Computed values

Crystal  Space group  Case  Theory  Remark  Result  experiment
tetragonal BaAg₂F₄ (barium silver fluoride)  I4₁/a  -  DFT-r2SCAN  -  formation energy -2.41 eV/atom  -
monoclinic CuCdGaS₃ (copper cadmium gallium sulfide)  Cm  -  r2SCAN+rVV10  -  magnetic moment 0.00 μB/atom  -
orthorhombic Li₂Tl₂SnTe₄ (lithium thallium tin telluride)  Ibam  -  r2SCAN+rVV10  -  shear modulus 8 GPa; Young's modulus 22 GPa  -
tetragonal HgAs₂ (mercury arsenide)  I4₁22  (100)-oriented surface  r2SCAN+D4  perhaps lowered by a distortion  surface energy 0.46 J/m2  -
cubic ZnBe₃Te₄ (zinc beryllium telluride)  P-43m  -  py-sc-fermi, on r2SCAN's energies with HSE06's band edges  perhaps far too low  log10 of the free electrons per cm³ at 300 K 0.00  -
triclinic LuBi₁₅Nb₁₆O₆₄ (lutetium bismuth niobium oxide)  P1  -  DFT-r2SCAN  -  formation energy -2.36 eV/atom  -
trigonal ScZr₂N₃ (scandium zirconium nitride)  P-3m1  no spin  DFT-r2SCAN  -  formation energy -2.04 eV/atom  -
orthorhombic Bi₂TeO₆  Cmce  (131)-oriented surface  DFT-r2SCAN  with the H2O split  adsorption energy of H2O on a metal or metalloid ion -2.24 eV  -
chalcopyrite CuAlSe2  I-42d  -  DFT-r2SCAN  -  bulk modulus 72 GPa  bulk modulus 84 GPa (chalcopyrite)
tetragonal PrCdAsO  P4/nmm  -  HSE06+D3  -  volume 19.4 Å³/atom  -
monoclinic ScGeTe₃  P2₁/m  -  r2SCANh  -  formation energy -0.69 eV/atom  -
FeAsTe  P21/c  start: r²SCAN  GW (G₀W₀@r2SCAN)  -  calculated band gap 0.99 eV  -
Zn3Te2Se  Cc  -  r2SCAN, of the electrons alone, at long wavelengths  -  refractive index 2.725; birefringence 0.006  -
trigonal Sr₅Nb₄O₁₅ (strontium niobium oxide)  P-3c1  neutral v_Nb  DFT-r2SCAN  -  change of the net moment by a vacancy 1 μB  -
trigonal SrSiTeO₆  P312  -  DFT-r2SCAN  -  depth of the self-trapped electron's level 2.23 eV; electron self-trapping energy 0.71 eV; self-trapping energy of an electron on a metal or metalloid 0.71 eV  -
LuRhGe  Pnma  -  r2SCAN+rVV10  -  bulk modulus 144 GPa  -
Sm2Sn2O7  Fd-3m  -  G₀W₀@r2SCAN  4f levels left out  calculated band gap by G0W0 5.09 eV  -
monoclinic Li₃CuMg₈In₄S₁₆  Cm  -  DFT-r2SCAN  -  formation energy -1.33 eV/atom  -
paraelectric LN  R-3c  -  DFT-HSE06  -  calculated least direct gap 4.05 eV; calculated band gap with spin-orbit coupling 3.94 eV  LiNbO3 (R3c): smallest direct gap 3.9 eV (single crystal, 298 K, direct transition), optical gap 3.9 eV (single crystal)
AgSn2Se3  C2/m  (110) surface  r2SCAN+rVV10  -  surface energy 0.47 J/m2  -
orthorhombic Pt₂PdSi (platinum palladium silicide)  Pnma  (101)-oriented surface  DFT-r2SCAN  -  work function 4.92 eV  -
monoclinic Sr₃CuZn₃ intermetallic  C2/m  -  DFT-r2SCAN  -  shear modulus 10 GPa; Young's modulus 28 GPa  -
B19 VPt  -  -  DFT-r2SCAN  -  formation energy -0.68 eV/atom  -
tetragonal TiZnGa₂ intermetallic  P4/mmm  (101)-oriented surface  r2SCAN+rVV10  -  surface energy 1.75 J/m2  -